With LDA, we obtain for γ-MoC (P-6m2) a DOS near E_F (about ±0.2 eV) of 0.217 states/eV per atom, an average v_F of 5.568 10⁵ m/s, a polycrystalline shear modulus in the Voigt-Reuss-Hill approximation of 266.7 GPa, a Young's modulus (Voigt–Reuss–Hill average) of 652.5 GPa, a second-order elastic constant C11 of 680.7 GPa and a second-order elastic constant C12 of 240.4 GPa. With HSE06, we obtain for Ni2PtAl5 (I4/mmm) a DOS near E_F (about ±0.2 eV) of 0.179 states/eV per atom. With HSE06, we obtain for Zr4Mg2CN (P-3m1) a DOS near E_F (about ±0.2 eV) of 0.404 states/eV per atom. Calculations on InIr2Ta (P4/mmm) (in the unit cell of TaCo2In) with PBEsol yield a DOS near E_F (about ±0.2 eV) of 1.097 states/eV per atom and an average v_F of 3.210 10⁵ m/s. Calculations on Pt2NbSe4Te2 (Cm) (+0.5% [010] uniaxial strain) with rev-vdW-DF2 yield a DOS near E_F (about ±0.2 eV) of 0.479 states/eV per atom, a strain-induced change in total energy of 0.168 meV per atom and a stress along the uniaxial loading direction (positive for tension) of 0.429 GPa. Calculations on Ni3AgSb2Bi (Cm) (uniaxially strained by +1.5% along [001], zero transverse strain) with r2SCAN yield a DOS near E_F (about ±0.2 eV) of 0.426 states/eV per atom, a strain-induced change in total energy of 1.953 meV per atom and a stress along the uniaxial loading direction (positive for tension) of 2.312 GPa. Calculations on Ta4Nb3 (P6/mmm) (on the lattice of Ta4V3) with r2SCAN yield a DOS near E_F (about ±0.2 eV) of 0.745 states/eV per atom, a polycrystalline shear modulus in the Voigt-Reuss-Hill approximation of 83.95 GPa, a Young's modulus (Voigt–Reuss–Hill average) of 230.6 GPa, a second-order elastic constant C11 of 443.2 GPa, a second-order elastic constant C12 of 256.1 GPa and a second-order elastic constant C13 of 207.3 GPa. With r2SCAN+SOC, we obtain for Ag5ZrLu4 (P4/mmm) (sheared by +1.8% between the [001] and [110] axes) a DOS near E_F (about ±0.2 eV) of 0.755 states/eV per atom. Calculations on Cu3Se2 (R32) (at a pressure of 8 GPa) with HISS yield a DOS near E_F (about ±0.2 eV) of 0.398 states/eV per atom. Calculations on BiCaBa (P4/nmm) (in the unit cell of BaCaSb) with mBEEF yield a DOS near E_F (about ±0.2 eV) of 1.445 states/eV per atom. With WC, we obtain for MoIrCu4 (F-43m) a DOS near E_F (about ±0.2 eV) of 0.765 states/eV per atom. Calculations on CuMgAs (I4_1md) with r2SCAN-L yield a DOS near E_F (about ±0.2 eV) of 0.281 states/eV per atom.